Calculated properties

* orthorhombic Sn2Ge4SiC (Fmm2), +0.8% uniaxial strain along [001]: r2SCAN (remark: without LO-TO splitting) top zone-centre optical mode 549 1/cm